DFT results

Compound  Space group  Theory  Result
V13Mo2  P-1, triclinic  r²SCAN  average partial charge on vanadium by Bader partitioning 0.17 e; average partial charge on molybdenum by Bader partitioning -1.07 e
NiPt3Cu4  Immm, orthorhombic  r²SCAN  average partial charge on nickel by Bader partitioning 0.45 e; average partial charge on platinum by Bader partitioning -0.51 e; average partial charge on copper by Bader partitioning 0.27 e
Mg(NH3)(H5BN)2  P21/c, monoclinic  r2SCAN+rVV10  average partial charge on nitrogen by Bader partitioning -1.45 e; average partial charge on hydrogen by Bader partitioning -0.10 e; average partial charge on magnesium by Bader partitioning 1.72 e; average partial charge on boron by Bader partitioning 1.94 e
TiNbP  Pnma, orthorhombic  r²SCAN  average partial charge on titanium by Bader partitioning 1.24 e; average partial charge on niobium by Bader partitioning 0.51 e; average partial charge on phosphorus by Bader partitioning -1.75 e
La3MnAl3Sn2  P-62m, hexagonal  r²SCAN  average partial charge on lanthanum by Bader partitioning 1.29 e; average partial charge on manganese by Bader partitioning -0.63 e; average partial charge on aluminum by Bader partitioning -0.05 e; average partial charge on tin by Bader partitioning -1.56 e
Co2AsTe  P-6m2, hexagonal  r²SCAN  average partial charge on cobalt by Bader partitioning 0.28 e; average partial charge on arsenic by Bader partitioning -0.31 e; average partial charge on tellurium by Bader partitioning -0.24 e
ScPd6As  P4/mmm, tetragonal  r²SCAN  average partial charge on scandium by Bader partitioning 1.67 e; average partial charge on palladium by Bader partitioning -0.31 e; average partial charge on arsenic by Bader partitioning 0.16 e
ScMg2Sn  P4/mmm, tetragonal  r²SCAN  average partial charge on scandium by Bader partitioning 1.21 e; average partial charge on magnesium by Bader partitioning 0.81 e; average partial charge on tin by Bader partitioning -2.84 e